cubic AgRb$_{2}$SbCl$_{6}$ | r²SCAN | magnetic moment per atom 0.00 μB per atom
cubic MnO$_{2}$ [Fd$\bar{3}$m] | PBE+U | theoretical density 4.14 g/cc; vs measured: MnO2 (pyrolusite, P42/mnm): density = 5 g/cm³ (specific gravity)
orthorhombic HfAg$_{2}$Rb$_{2}$Se$_{4}$ [C222] | r²SCAN+rVV10 | heat of formation -1.11 eV per atom
tetragonal ordered Cs$_{0.25}$Li$_{0.75}$Cl [I$\bar{4}$m2] | r²SCAN+rVV10 | theoretical density 2.61 g/cc | energy relative to competing phases 30 meV atom⁻¹ | cohesive energy per atom 3.51 eV per atom
FeTe3I2 [Cmcm] | r²SCAN | theoretical density 4.62 g/cc | energy relative to competing phases 208 meV atom⁻¹ | cohesive energy per atom 2.32 eV per atom
rhombohedral SnP$_{2}$Se$_{6}$ [R3] | r²SCAN | r2SCAN high-frequency relative permittivity 8.24
tetragonal BaGdCuO$_{5}$B [P4bm] | r²SCAN | average volume per atom 12.4 A^3/atom
CrCl3 [R-3c] | r²SCAN | heat of formation -1.40 eV per atom; vs measured: CrCl3 (phase not stated): formation enthalpy = -556.5 kJ/mol, or -1.442 eV/atom (298 K)
cubic MoZnO$_{4}$ [F$\bar{4}$3m] | HSE | theoretical bandgap energy 6.05 eV; vs measured: MoZnO4 (wolframite, P2/c): band gap = 3.22 eV
orthorhombic Bi$_{2}$PbO$_{4}$Br$_{2}$ [Ccce] | r²SCAN+rVV10 | magnetic moment per atom 0.00 μB per atom
MgPd4As2 [P42/mnm] | r²SCAN | heat of formation -0.45 eV per atom
CaCo4P3 [P4/mmm] | r²SCAN | heat of formation -0.69 eV per atom
LaYPd6 [Fm-3m] | GGA-PBEsol | magnetic moment per atom 0.00 μB per atom
chalcopyrite InLiTe$_{2}$ | r²SCAN+rVV10 | average volume per atom 32.7 A^3/atom
TaMnB [Pnma] | r²SCAN | average volume per atom 11.3 A^3/atom
monoclinic VOF$_{2}$ [Cc] | r²SCAN+U | average volume per atom 12.6 A^3/atom